clean (10-10) face of GaN, reaction C3H8(g) → CH(CH3)2* + H* (dissociative adsorption; CH(CH3)2 goes to the Ga atom and H to the N atom) at two bonded surface atoms (bare Ga and bare N), surface cell area 1.32 nm² by r2SCAN+rVV10 -> d(C–Ga) at the TS (bond formed) 2.21 Å, d(H–N) at the TS (bond formed) 1.43 Å, transition-state interatomic distance of the C–H bond broken in the reaction 1.40 Å, lower bound on the imaginary mode frequency at the first-order saddle point 1545 cm-1